When V_O–H complex near the a-HfO2/a-Al2O3 interface (0.9 Å into the amorphous HfO2 from interface 1) is calculated with r2SCAN meta-GGA (remark: one site in one model; the defect moves or rebonds away from this site; a lower structure may be missing; the passivant doesn't stay bonded at the defect; includes a wider rearrangement of the stack; not checked against measurements), the binding energy (positive if bound) relative to interstitial H 5.8 Å into the amorphous HfO2, Fermi level at the VBM of amorphous HfO2 is -0.36 eV and the binding energy versus interstitial H 5.8 Å into amorphous HfO2, positive if bound, E_F at the center of the a-HfO2 band gap is -0.36 eV.